Computed values

| formula | space group | method | bulk elastic modulus [GPa] | experimental value |
|---|---|---|---|---|
| silver aluminium oxide | #157 | DFT-r2SCAN | 74 | - |
| gadolinium yttrium oxide Gd3Y13O23 | #1 | DFT-r2SCAN | 140 | - |
| rock-salt tantalum(IV) carbide | #225 | DFT-r2SCAN | 341 | bulk modulus = 330 GPa (298 K, isothermal) |
| intermetallic FeNi | #166 | DFT-r2SCAN | 189 | - |
| Mn2LiSi4B24 | #1 | DFT-r2SCAN | 173 | - |
| In2CdSiAs4 | #121 | r2SCAN+rVV10 | 65 | - |
| Ti4N5 | I4/m | DFT-r2SCAN | 237 | - |
| indium monoantimonide | #164 | r2SCAN+rVV10 | 44 | InSb (zincblende, F-43m): bulk modulus = 46.5 GPa (ultrasonic) |
| copper dichloride | #122 | r2SCAN+U | 11 | - |
| molybdenum rhenium oxide Mo5Re3O24 | #1 | r2SCAN+U | 44 | - |
| Heusler MnCo2Sb | #225 | DFT-r2SCAN | 182 | - |
| Ba2AsN3 | #63 | DFT-r2SCAN | 83 | - |